Relaxed structures from a DFT study of these cases:
- an O vacancy with added F near the interface of amorphous ZrO2 on amorphous SiO2
- an O vacancy near the interface of amorphous ZrO2 on amorphous SiO2

They can include metastable forms and reference structures, such as a clean host or a free molecule. Learned potentials proposed many of the starting structures, and made any amorphous part.

A periodic cell (O149Si35Zr40, charge +2), relaxed in HSE06:
224
Lattice="11 0 0 0 11 0 0 0 24.5741" pbc="T T T"
Si 7.912 2.303 0.25
O 7.014 3.707 0.288
Zr 3.272 10.723 0.264
O 0.607 8.697 0.425
O 1.173 3.226 0.532
Zr 4.286 7.547 0.929
O 6.964 1.207 1.018
O 9.243 2.735 1.087
Zr 10.655 4.634 1.069
O 8.813 5.739 1.109
O 6.189 8.035 1.233
O 1.578 0.209 1.304
Zr 10.759 10.314 1.328
O 8.931 8.616 1.443
Zr 7.188 9.996 1.556
O 3.975 0.814 1.905
O 3.41 9.217 1.981
O 8.979 0.043 2.064
Zr 2.23 2.076 2.054
O 0.553 5.896 2.338
O 3.368 6.625 2.523
O 4.095 3.279 2.574
Zr 7.778 4.849 2.589
Zr 5.589 1.888 2.781
O 0.114 1.473 2.963
O 0.174 9.011 2.981
Zr 9.184 1.824 3.128
O 7.329 2.918 3.059
O 9.693 4.131 3.109
O 5.821 10.745 3.062
O 1.524 3.495 3.4
O 5.914 5.341 3.37
Zr 1.65 7.598 3.361
O 7.505 9.061 3.403
Zr 9.326 8.199 3.494
Zr 3.722 10.401 3.596
Zr 3.893 5.012 3.727
O 2.481 0.95 3.869
O 8.22 6.426 3.855
Zr 0.222 4.965 4.292
O 8.192 0.504 4.511
O 10.896 7.087 4.586
O 2.773 8.691 4.595
O 5.218 1.632 4.737
O 2.114 5.902 4.698
Zr 1.023 1.956 4.902
Zr 6.722 10.017 4.986
O 9.833 2.356 5.217
Zr 6.647 6.211 5.251
O 4.592 6.277 5.392
O 4.702 10.065 5.351
O 3.696 3.829 5.451
O 9.133 8.833 5.457
O 0.179 0.148 5.574
O 7.157 4.327 5.711
O 6.225 8.149 5.681
O 1.033 3.793 5.857
O 9.914 5.224 5.871
Zr 9.222 0.433 6.219
Zr 4.213 8.188 6.231
Zr 4.277 2.122 6.405
O 2.333 1.331 6.454
Zr 8.769 3.703 6.496
Zr 9.968 7.262 6.475
Zr 2.473 4.964 6.696
O 7.414 10.59 6.893
O 8.025 6.604 7.013
O 0.312 8.603 7.234
Zr 1.268 10.686 7.2
O 8.317 1.886 7.296
O 2.741 9.365 7.444
O 3.143 6.762 7.587
O 5.805 2.787 7.691
O 0.732 5.965 7.675
O 4.752 0.547 7.779
O 10.437 0.097 8.043
O 3.272 3.608 8.081
O 4.989 8.588 8.124
Zr 6.739 0.916 8.332
O 5.615 5.708 8.446
O 0.592 3.248 8.503
O 8.924 4.241 8.542
Zr 1.585 7.732 8.547
Zr 7.666 6.066 8.934
O 2.182 0.421 9.01
Zr 3.995 10.152 9.051
O 9.651 6.761 9.243
Zr 5.113 3.833 9.274
Zr 10.876 4.866 9.312
Zr 1.971 2.371 9.582
Zr 4.731 7.167 9.63
O 8.541 1.067 9.712
O 6.116 10.402 9.655
O 3.071 8.392 9.841
O 6.857 7.6 9.901
O 0.379 9.158 9.901
Zr 10.265 10.949 9.988
O 6.24 2.167 10.148
O 6.933 4.542 10.205
O 0.989 6.46 10.252
O 3.835 2.641 10.401
Zr 8.214 3 10.37
O 3.727 5.617 10.587
O 0.304 1.503 10.778
Zr 10.355 7.714 10.915
O 9.072 9.451 10.909
O 1.348 3.92 10.984
O 9.778 4.141 10.956
Zr 7.051 9.338 11.041
O 4.014 10.687 11.329
O 5.09 8.374 11.425
Zr 4.914 1.546 11.78
O 8.807 6.743 11.831
Zr 2.148 5.636 11.903
O 6.977 0.128 12.129
O 8.783 2.15 12.314
Zr 10.873 2.929 12.284
Si 4.182 9.384 12.306
O 0.565 7.097 12.61
O 3.28 1.953 12.812
O 6.248 2.331 13.034
O 2.872 8.769 13.001
Si 7.534 1.346 13.068
O 7.191 8.264 13.082
Si 8.322 7.076 13.304
O 0.845 4.38 13.476
O 3.282 6.058 13.47
O 0.666 1.721 13.567
O 5.148 9.803 13.579
Si 2.218 1.516 13.937
Si 0.103 7.469 14.15
O 9.528 7.82 14.086
O 7.728 5.869 14.185
O 2.352 10.949 14.162
Si 6.15 8.739 14.296
Si 2.307 9.399 14.413
O 7.939 0.84 14.537
O 5.347 7.398 14.645
O 0.837 8.803 14.629
O 9.606 4.182 14.711
Si 4.272 6.153 14.735
O 5.005 4.715 14.874
Si 0.176 4.65 14.963
O 0.348 6.245 15.157
O 2.603 2.312 15.266
O 7.153 9.444 15.344
Si 8.277 4.892 15.372
O 3.179 9.13 15.725
Si 7.883 10.849 15.814
O 7.155 3.865 15.918
Si 5.544 3.924 16.189
O 3.534 6.384 16.162
O 0.624 3.937 16.319
O 4.913 2.448 16.42
O 9.377 10.82 16.439
Si 3.372 1.997 16.646
O 8.784 5.795 16.602
O 3.165 0.456 17.029
O 6.993 0.339 17.063
O 0.363 1.404 17.135
Si 3.45 9.885 17.131
O 5 9.775 17.435
Si 0.933 2.889 17.527
O 5.052 4.747 17.509
Si 4.303 6.19 17.581
Si 10.073 0.594 17.699
O 2.537 2.851 17.744
O 5.517 7.232 17.772
Si 6.285 10.375 18.146
Si 8.927 5.761 18.213
O 2.632 9.128 18.281
O 9.166 1.72 18.461
O 10.292 6.497 18.632
O 7.141 9.071 18.601
O 8.793 4.256 18.748
O 3.249 6.525 18.756
O 10.402 10.506 18.844
O 0.21 3.306 18.914
O 7.759 6.553 18.929
Si 6.57 7.59 18.936
Si 9.655 3.027 19.3
Si 2.673 7.93 19.366
O 5.971 0.222 19.472
O 1.195 7.711 19.867
Si 10.695 7.216 20.019
Si 9.832 10.137 20.319
O 5.934 7.42 20.407
O 9.813 8.525 20.41
O 3.568 8.394 20.643
O 8.35 10.72 20.591
Si 6.902 0.403 20.774
O 9.451 2.855 20.906
O 7.019 1.986 21.032
O 10.563 6.117 21.211
Si 4.703 7.553 21.433
O 10.802 10.836 21.414
Si 8.147 2.775 21.865
O 4.035 6.152 21.894
O 6.15 10.739 22.034
O 7.646 4.244 22.31
O 1.066 7.517 22.729
O 5.313 8.352 22.723
Si 0.377 0.317 22.831
O 0.972 1.838 22.762
Si 10.738 6.54 22.765
O 2.559 4.055 22.95
O 5.129 4.112 23.096
Si 3.827 5.081 23.106
O 1.676 10.277 23.14
O 9.441 7.37 23.219
Si 6.065 9.7 23.235
O 8.321 1.98 23.287
Si 6.606 4.583 23.507
Si 1.938 2.757 23.693
Si 1.527 8.685 23.706
O 10.921 5.334 23.828
O 6.683 6.118 23.896
O 7.479 9.387 23.971
O 10.402 0.087 24.073
O 3.088 8.629 24.156
O 3.045 1.766 24.357
O 3.785 5.916 24.483
O 5.238 10.307 24.5
Zr 8.062 7.412 24.556

A periodic cell (O149Si35Zr40, charge +1, net moment 1 μB), relaxed in HSE06:
224
Lattice="11 0 0 0 11 0 0 0 24.5741" pbc="T T T"
O 7.026 3.696 0.097
Zr 8.031 7.378 0.114
Si 7.996 2.391 0.207
Zr 3.28 10.768 0.281
O 0.738 8.715 0.492
O 1.192 3.295 0.584
Zr 4.319 7.588 0.939
O 7.048 1.27 0.966
O 9.299 2.831 1.105
Zr 10.613 4.675 1.176
O 6.223 8.023 1.232
O 1.587 0.277 1.327
Zr 10.782 10.34 1.296
O 9.02 8.748 1.4
O 8.713 5.893 1.529
Zr 7.262 10.101 1.498
O 3.97 0.878 1.928
O 9.053 0.151 2.029
O 3.377 9.259 1.972
Zr 2.232 2.133 2.106
O 0.647 5.902 2.339
O 3.444 6.688 2.538
O 4.196 3.366 2.55
Zr 5.673 1.954 2.747
O 0.212 1.595 3.013
O 7.383 3.031 3.031
O 0.205 9.112 2.982
O 5.842 10.79 2.976
Zr 9.267 1.921 3.132
Zr 7.877 5.008 3.204
O 9.815 4.168 3.257
Zr 1.682 7.682 3.305
O 7.529 9.107 3.311
Zr 9.344 8.272 3.416
O 1.664 3.569 3.469
Zr 3.726 10.468 3.573
Zr 3.952 5.038 3.723
O 5.946 5.482 3.706
O 2.561 1.035 3.99
O 8.184 0.603 4.406
Zr 0.383 5.032 4.379
O 8.334 6.651 4.375
O 10.926 7.139 4.469
O 2.731 8.787 4.604
O 5.341 1.678 4.686
O 2.2 6.007 4.692
Zr 6.717 10.072 4.882
Zr 1.129 2.032 5.031
O 9.986 2.361 5.242
O 9.23 9.089 5.329
O 4.718 10.147 5.283
O 3.89 3.874 5.422
O 7.602 4.411 5.521
O 6.179 8.166 5.572
O 0.279 0.194 5.661
O 4.472 6.305 5.683
Zr 6.536 6.201 5.751
O 1.257 3.892 5.897
Zr 9.218 0.398 6.114
O 10.168 5.323 6.07
Zr 9.817 7.332 6.273
Zr 4.171 8.363 6.271
Zr 4.447 2.15 6.407
Zr 9.047 3.66 6.627
O 2.419 1.587 6.711
Zr 2.77 5.157 6.675
O 7.319 10.657 6.759
O 8.065 6.763 7.142
O 8.409 1.845 7.246
O 0.455 8.12 7.18
Zr 0.899 10.165 7.207
O 2.787 9.588 7.505
O 4.869 0.511 7.653
O 5.941 2.802 7.687
O 3.271 6.938 7.692
O 9.892 10.382 7.81
O 3.442 3.665 8.025
O 1.236 5.572 8.087
O 5.101 8.714 8.064
O 0.106 3.031 8.202
O 5.846 5.729 8.193
Zr 6.798 0.906 8.285
Zr 1.891 2.232 8.636
O 8.882 4.28 8.553
O 1.011 0.402 8.773
Zr 1.644 7.488 8.828
Zr 7.827 6.047 9.059
Zr 4.035 10.299 9.1
Zr 5.183 3.961 9.283
Zr 10.874 4.649 9.346
O 9.83 6.526 9.384
Zr 4.871 7.275 9.47
O 8.4 1.111 9.742
O 3.393 1.291 9.675
O 0.415 8.961 9.75
O 6.085 10.461 9.725
O 3.183 8.415 9.831
Zr 10.167 10.783 9.802
O 6.906 7.584 9.911
O 5.892 2.286 10.3
O 6.945 4.591 10.258
O 3.964 5.534 10.257
O 1.47 3.607 10.472
O 1.131 6.309 10.578
Zr 8.027 2.886 10.708
O 9.075 9.296 10.777
O 9.867 3.736 11.015
Zr 10.412 7.678 11.045
O 10.894 0.999 11.136
Zr 7.061 9.343 11.119
O 5.118 8.325 11.433
O 3.899 10.578 11.434
Zr 4.249 1.622 11.554
Zr 2.5 5.171 11.657
Zr 0.291 2.655 12.048
O 8.921 6.664 12.008
O 7.309 10.869 12.305
Si 4.191 9.282 12.369
O 2.465 2.043 12.514
O 7.931 2.384 12.573
O 0.406 7.713 12.72
O 5.484 1.601 13.064
O 7.245 8.207 13.142
Si 7.043 1.175 13.207
O 0.979 4.406 13.187
O 3.486 5.879 13.213
O 2.926 8.674 13.165
Si 8.377 7.049 13.456
O 5.202 9.728 13.585
O 0.374 1.872 13.884
Si 1.923 1.48 13.984
O 2.125 10.908 14.054
O 7.705 5.855 14.301
Si 0.065 7.604 14.285
Si 6.167 8.666 14.321
O 9.461 7.796 14.404
O 9.647 4.197 14.502
Si 2.312 9.39 14.503
Si 4.33 6.04 14.584
O 5.361 7.308 14.594
O 7.476 0.89 14.731
Si 0.234 4.615 14.663
O 5.067 4.611 14.807
O 0.441 6.19 14.939
O 0.917 8.765 15.001
O 2.802 2.203 15.097
Si 8.381 4.801 15.34
O 7.056 9.377 15.465
O 3.337 9.306 15.74
O 7.219 3.826 15.936
Si 7.673 10.84 15.925
O 0.7 3.88 16.019
O 3.492 6.302 15.959
Si 5.604 3.911 16.174
O 9.211 10.9 16.445
O 4.946 2.457 16.477
Si 3.396 2.012 16.587
O 9.05 5.556 16.596
O 0.296 1.439 17.043
O 3.091 0.519 17.083
O 6.825 0.276 17.217
Si 3.346 9.947 17.223
Si 0.89 2.945 17.322
O 5.072 4.819 17.422
Si 4.224 6.212 17.413
O 2.491 2.923 17.574
Si 10.004 0.656 17.65
O 5.36 7.335 17.658
O 4.771 9.831 17.886
Si 8.929 5.742 18.188
O 2.366 9.099 18.181
O 9.145 1.801 18.438
Si 6.164 10.387 18.371
O 3.12 6.513 18.554
O 7.646 6.577 18.55
O 0.16 3.456 18.679
O 10.219 6.538 18.714
Si 6.448 7.55 18.833
O 7.013 9.063 18.752
O 10.37 10.579 18.803
O 8.718 4.328 18.921
Si 9.681 3.098 19.26
Si 2.598 7.898 19.253
O 5.977 0.292 19.673
O 1.215 7.597 19.954
Si 10.675 7.231 20.089
O 5.882 7.175 20.304
Si 9.886 10.208 20.306
O 3.618 8.395 20.425
O 9.877 8.601 20.433
O 8.409 10.764 20.643
Si 7 0.503 20.886
O 9.641 2.878 20.878
O 7.183 2.084 21.042
O 10.467 6.176 21.309
Si 4.691 7.572 21.318
O 10.905 10.911 21.36
Si 8.34 2.856 21.85
O 3.924 6.28 21.918
O 7.787 4.322 22.224
O 6.29 10.939 22.213
O 5.356 8.487 22.503
Si 0.431 0.349 22.811
O 1.008 1.88 22.808
O 1.043 7.521 22.792
O 5.184 4.226 22.898
Si 10.666 6.609 22.856
O 2.587 4.115 23.005
Si 3.863 5.148 23.088
O 1.72 10.296 23.148
Si 6.09 9.736 23.232
O 8.54 2.071 23.274
O 9.423 7.487 23.339
Si 6.673 4.621 23.368
Si 1.959 2.816 23.746
Si 1.583 8.695 23.721
O 6.769 6.151 23.789
O 10.772 5.393 23.932
O 10.434 0.06 24.021
O 7.471 9.362 24.002
O 3.156 8.639 24.113
O 3.07 1.815 24.385
O 3.909 5.93 24.499
O 5.236 10.283 24.517

A periodic cell (O149Si35Zr40, charge -1, net moment 1 μB), relaxed in HSE06:
224
Lattice="11 0 0 0 11 0 0 0 24.5741" pbc="T T T"
O 7.017 3.663 0.065
Zr 8.016 7.357 0.14
Si 7.994 2.363 0.2
Zr 3.276 10.754 0.319
O 0.736 8.698 0.477
O 1.188 3.294 0.575
O 7.055 1.236 0.945
Zr 4.294 7.569 0.976
O 9.294 2.796 1.089
Zr 10.57 4.66 1.168
O 6.205 8.007 1.223
O 1.558 0.286 1.331
Zr 10.786 10.305 1.289
O 9.003 8.726 1.411
O 8.668 5.832 1.479
Zr 7.275 10.102 1.518
O 3.96 0.875 1.935
O 3.441 9.286 1.941
O 9.082 0.148 2.039
Zr 2.258 2.167 2.119
O 0.556 5.953 2.257
O 4.223 3.347 2.522
O 3.41 6.666 2.553
Zr 5.678 1.939 2.774
O 0.25 1.719 3.036
O 7.394 3.004 3.014
O 0.188 9.139 2.992
O 5.841 10.796 2.977
Zr 9.275 1.934 3.154
O 9.798 4.149 3.248
Zr 7.873 4.994 3.216
O 7.521 9.127 3.32
O 1.803 3.699 3.425
Zr 1.63 7.613 3.355
Zr 9.346 8.316 3.468
Zr 3.697 10.467 3.602
Zr 3.915 4.994 3.734
O 5.93 5.442 3.686
O 2.561 1.069 3.995
Zr 0.424 5.09 4.315
O 8.31 6.661 4.34
O 8.194 0.603 4.408
O 10.88 7.18 4.508
O 2.757 8.826 4.592
O 5.353 1.698 4.705
O 2.243 6.046 4.794
Zr 6.71 10.096 4.901
Zr 1.11 2.072 5.042
O 9.958 2.335 5.256
O 4.718 10.184 5.296
O 3.895 3.882 5.432
O 9.204 9.107 5.376
O 7.623 4.417 5.505
O 6.174 8.187 5.547
O 0.281 0.212 5.686
Zr 6.543 6.218 5.727
O 4.512 6.312 5.703
O 1.273 3.881 5.892
Zr 9.21 0.403 6.141
O 10.178 5.335 6.081
Zr 9.84 7.331 6.316
Zr 4.16 8.372 6.252
Zr 4.442 2.169 6.44
Zr 9.075 3.677 6.621
O 2.414 1.59 6.73
Zr 2.75 5.178 6.678
O 7.309 10.683 6.769
O 8.057 6.764 7.133
O 0.471 8.136 7.214
Zr 0.911 10.188 7.233
O 8.406 1.863 7.262
O 2.803 9.642 7.49
O 4.879 0.529 7.658
O 5.928 2.824 7.697
O 3.251 6.975 7.673
O 9.891 10.386 7.834
O 3.435 3.668 8.031
O 5.107 8.74 8.036
O 1.232 5.569 8.087
O 0.09 3.049 8.184
O 5.838 5.773 8.209
Zr 6.79 0.954 8.303
Zr 1.886 2.258 8.643
O 8.857 4.269 8.567
O 0.995 0.42 8.807
Zr 1.657 7.47 8.871
Zr 7.797 6.03 9.043
Zr 4.034 10.321 9.103
Zr 5.128 3.979 9.348
Zr 10.865 4.66 9.352
O 9.802 6.53 9.367
Zr 4.894 7.311 9.437
O 3.385 1.283 9.661
O 6.099 10.459 9.716
O 8.415 1.109 9.756
O 3.193 8.453 9.817
O 0.423 8.951 9.777
Zr 10.166 10.779 9.826
O 6.929 7.59 9.922
O 3.93 5.634 10.192
O 5.928 2.247 10.259
O 6.919 4.6 10.287
O 1.407 3.565 10.461
O 1.106 6.267 10.561
Zr 8.013 2.897 10.694
O 9.081 9.28 10.79
O 9.843 3.748 11.028
Zr 10.428 7.645 11.039
Zr 7.067 9.357 11.095
O 10.863 0.98 11.194
O 5.133 8.352 11.43
O 3.893 10.608 11.427
Zr 4.246 1.73 11.516
Zr 2.643 5 11.604
O 8.947 6.638 12.041
Zr 0.253 2.662 12.06
Si 4.19 9.315 12.345
O 7.301 10.864 12.324
O 2.438 2.066 12.516
O 7.934 2.383 12.569
O 0.395 7.752 12.73
O 5.474 1.633 13.051
O 7.252 8.2 13.143
Si 7.023 1.186 13.192
O 0.962 4.372 13.216
O 3.534 5.808 13.197
O 2.936 8.679 13.153
Si 8.384 7.049 13.468
O 5.191 9.733 13.591
O 0.358 1.852 13.906
Si 1.912 1.483 13.972
O 2.134 10.911 14.068
O 7.705 5.856 14.32
Si 0.065 7.609 14.286
Si 6.162 8.665 14.299
O 9.459 7.797 14.431
O 9.643 4.186 14.541
Si 2.317 9.386 14.486
Si 4.351 6.018 14.563
O 5.364 7.303 14.591
O 7.445 0.908 14.732
Si 0.235 4.612 14.666
O 5.104 4.603 14.827
O 0.431 6.191 14.943
O 0.93 8.759 15.01
O 2.795 2.199 15.098
Si 8.38 4.806 15.356
O 7.049 9.378 15.454
O 3.338 9.293 15.734
O 3.511 6.279 15.948
Si 7.659 10.843 15.903
O 7.234 3.822 15.977
O 0.7 3.898 16.043
Si 5.616 3.897 16.19
O 9.202 10.907 16.427
O 4.951 2.444 16.483
Si 3.398 2.002 16.577
O 9.034 5.584 16.608
O 0.299 1.437 17.032
O 3.105 0.509 17.084
O 6.826 0.26 17.216
Si 3.349 9.934 17.21
Si 0.898 2.94 17.32
O 5.069 4.797 17.442
Si 4.238 6.199 17.399
Si 10.004 0.655 17.629
O 2.499 2.907 17.577
O 5.391 7.307 17.643
O 4.773 9.803 17.88
Si 8.94 5.742 18.198
O 2.365 9.099 18.18
O 9.15 1.798 18.427
Si 6.164 10.368 18.363
O 3.136 6.52 18.539
O 7.665 6.567 18.61
O 0.178 3.432 18.692
O 10.237 6.537 18.709
Si 6.45 7.532 18.843
O 7.012 9.047 18.755
O 10.381 10.576 18.778
O 8.74 4.319 18.915
Si 2.606 7.896 19.247
Si 9.693 3.084 19.26
O 5.977 0.277 19.663
O 1.227 7.58 19.949
Si 10.683 7.228 20.09
O 5.86 7.155 20.299
Si 9.905 10.213 20.288
O 3.618 8.395 20.422
O 9.894 8.607 20.414
O 8.425 10.765 20.605
Si 7.012 0.492 20.868
O 9.647 2.863 20.874
O 7.193 2.075 21.013
O 10.45 6.179 21.302
Si 4.683 7.567 21.327
O 10.923 10.916 21.337
Si 8.34 2.841 21.844
O 3.909 6.279 21.922
O 7.782 4.307 22.202
O 6.322 10.922 22.193
O 5.362 8.492 22.483
Si 0.439 0.33 22.809
O 1.017 1.861 22.805
O 1.026 7.511 22.781
O 5.182 4.223 22.869
Si 10.648 6.595 22.862
O 2.588 4.098 22.993
Si 3.858 5.137 23.091
O 1.723 10.272 23.132
Si 6.093 9.735 23.232
O 8.536 2.049 23.256
O 9.406 7.473 23.346
Si 6.671 4.609 23.355
Si 1.587 8.675 23.715
Si 1.958 2.805 23.755
O 6.768 6.139 23.762
O 10.756 5.355 23.892
O 10.425 0.029 23.993
O 7.461 9.353 24.01
O 3.155 8.603 24.11
O 3.074 1.813 24.389
O 3.91 5.907 24.501
O 5.217 10.311 24.472

A periodic cell (FO149Si35Zr40, charge +1), relaxed in r2SCAN:
225
Lattice="11 0 0 0 11 0 0 0 24.5741" pbc="T T T"
O 7.01 3.707 0.082
Zr 8.002 7.401 0.08
Si 7.979 2.393 0.178
Zr 3.226 10.785 0.281
O 0.703 8.685 0.502
O 1.148 3.321 0.578
O 7.029 1.274 0.945
Zr 4.283 7.6 0.938
O 9.286 2.832 1.073
Zr 10.574 4.715 1.171
O 6.199 8.043 1.242
O 1.518 0.306 1.343
Zr 10.731 10.325 1.285
O 8.67 5.853 1.407
O 8.984 8.734 1.437
Zr 7.237 10.12 1.522
O 3.922 0.897 1.915
O 3.323 9.275 1.975
O 9.04 0.177 2.063
Zr 2.205 2.193 2.105
O 0.548 6.01 2.367
O 4.153 3.369 2.5
O 3.381 6.718 2.536
Zr 5.646 1.974 2.727
O 0.212 1.729 3.048
O 7.358 3.045 2.99
O 0.172 9.171 3.021
O 5.798 10.83 2.981
Zr 7.79 5.04 3.087
Zr 9.244 1.976 3.152
O 9.762 4.225 3.241
Zr 1.644 7.734 3.313
O 1.699 3.71 3.444
O 7.509 9.19 3.368
Zr 9.315 8.335 3.513
O 5.862 5.493 3.602
Zr 3.68 10.508 3.581
Zr 3.848 5.034 3.692
O 2.572 1.126 4.027
O 8.248 6.663 4.276
O 8.175 0.667 4.443
Zr 0.299 5.118 4.41
O 10.881 7.217 4.588
O 2.699 8.853 4.621
O 5.385 1.738 4.705
O 2.152 6.076 4.711
Zr 6.682 10.182 4.936
Zr 1.093 2.125 5.035
O 9.914 2.482 5.287
O 4.67 10.249 5.315
O 3.809 3.881 5.41
O 7.477 4.423 5.472
O 9.156 9.098 5.457
O 0.202 0.29 5.571
O 6.16 8.251 5.558
O 4.477 6.323 5.684
Zr 6.536 6.269 5.664
O 1.198 3.955 5.903
O 10.078 5.379 6.103
Zr 9.175 0.507 6.193
Zr 4.166 8.419 6.272
Zr 4.419 2.187 6.4
Zr 9.812 7.403 6.454
Zr 8.908 3.77 6.635
Zr 2.752 5.219 6.679
O 2.327 1.556 6.766
O 7.301 10.743 6.828
Zr 1.011 10.41 7.143
O 7.988 6.732 7.17
O 0.449 8.361 7.227
O 8.357 1.95 7.338
O 2.803 9.621 7.463
O 4.822 0.593 7.669
O 5.862 2.918 7.712
O 3.291 6.997 7.706
O 1.147 5.714 7.92
O 10.027 10.583 7.866
O 3.372 3.736 8.069
O 5.08 8.831 8.056
O 0.146 3.042 8.282
Zr 6.739 1.038 8.384
O 5.795 5.74 8.367
O 8.876 4.338 8.631
Zr 1.927 2.288 8.754
Zr 1.628 7.611 8.759
O 1.248 0.347 8.915
Zr 3.962 10.4 9.12
Zr 7.824 6.119 9.22
O 9.859 6.731 9.209
Zr 10.897 4.734 9.299
Zr 5.137 4.042 9.388
Zr 4.831 7.373 9.464
O 8.438 1.085 9.8
O 3.518 1.477 9.78
O 6.881 7.752 9.81
O 3.14 8.562 9.831
O 6.026 10.554 9.752
Zr 10.233 10.789 9.877
O 0.438 8.98 9.969
O 6.025 2.29 10.249
O 3.79 5.767 10.272
O 6.918 4.63 10.37
O 1.043 6.339 10.355
O 1.509 3.743 10.557
Zr 8.091 2.926 10.703
O 9.1 9.283 10.815
O 9.919 3.859 11.049
O 10.947 1.092 11.14
Zr 10.45 7.622 11.057
Zr 7.075 9.433 11.063
F 4.117 3.734 11.446
O 5.134 8.362 11.426
O 8.682 6.484 11.518
O 3.96 10.643 11.515
Zr 4.295 1.666 11.69
Zr 2.378 5.46 11.771
Zr 0.322 2.745 12.085
Si 4.248 9.313 12.39
O 7.378 10.86 12.376
O 2.443 1.936 12.565
O 8.06 2.389 12.582
O 0.896 6.981 12.585
Si 8.344 6.873 13.043
O 7.267 8.105 13.004
O 5.607 1.624 13.147
O 2.916 8.744 13.082
Si 7.169 1.195 13.25
O 3.524 6.025 13.307
O 1.055 4.369 13.354
O 9.721 7.645 13.507
O 5.261 9.655 13.643
Si 1.873 1.459 14.04
O 0.344 1.935 13.952
Si 0.242 7.294 14.038
O 7.867 5.751 14.073
O 1.971 10.881 14.177
Si 6.309 8.601 14.28
Si 2.249 9.346 14.438
O 9.689 4.07 14.712
Si 4.406 6.064 14.65
O 5.541 7.252 14.689
O 0.844 8.614 14.701
O 7.621 0.909 14.773
Si 0.275 4.483 14.818
O 5.073 4.59 14.815
O 2.818 2.151 15.13
O 0.3 6.096 15.08
Si 8.394 4.832 15.327
O 7.306 9.317 15.334
O 3.228 9.164 15.69
O 7.244 3.848 15.909
Si 7.862 10.778 15.882
O 3.6 6.321 16.049
O 0.798 3.84 16.195
Si 5.633 3.852 16.154
O 5.053 2.355 16.396
O 9.412 10.827 16.373
O 8.827 5.827 16.532
Si 3.506 1.916 16.574
O 3.261 0.408 17.049
O 0.47 1.331 17.088
Si 3.459 9.827 17.141
O 7.044 0.119 17.223
Si 1.049 2.829 17.439
O 5.062 4.67 17.449
Si 4.316 6.119 17.5
Si 10.141 0.559 17.634
O 2.656 2.802 17.636
O 4.973 9.629 17.576
O 5.546 7.123 17.781
Si 8.99 5.748 18.143
O 2.52 9.061 18.2
Si 6.265 10.218 18.292
O 9.262 1.695 18.412
O 8.922 4.217 18.606
O 3.217 6.467 18.638
O 10.325 6.513 18.627
O 0.334 3.274 18.825
O 7.099 8.926 18.8
O 10.433 10.459 18.786
O 7.791 6.428 18.926
Si 6.56 7.412 19.001
Si 9.772 3.012 19.219
Si 2.674 7.87 19.291
O 5.949 0.139 19.572
O 1.255 7.605 19.938
Si 10.717 7.196 20.041
Si 9.879 10.146 20.282
O 9.878 8.537 20.417
O 5.912 7.13 20.453
O 3.668 8.402 20.47
O 8.392 10.711 20.57
Si 6.959 0.423 20.797
O 9.561 2.896 20.829
O 7.13 2.013 20.949
O 10.493 6.135 21.259
O 10.859 10.891 21.348
Si 4.687 7.557 21.408
Si 8.248 2.824 21.786
O 3.859 6.285 21.964
O 6.248 10.883 22.138
O 7.672 4.287 22.155
O 5.328 8.457 22.612
Si 0.358 0.344 22.808
O 0.918 1.883 22.81
Si 10.643 6.6 22.809
O 1.004 7.541 22.759
O 5.116 4.212 22.929
O 2.511 4.122 22.988
Si 3.796 5.137 23.119
O 8.471 2.06 23.223
Si 6.064 9.758 23.248
O 1.656 10.303 23.161
O 9.383 7.476 23.273
Si 6.619 4.619 23.352
Si 1.887 2.822 23.733
Si 1.54 8.692 23.72
O 6.725 6.158 23.758
O 10.765 5.4 23.901
O 10.345 0.041 24.004
O 7.459 9.411 24.009
O 3.117 8.644 24.101
O 3.014 1.827 24.355
O 3.844 5.908 24.538
O 5.201 10.332 24.514
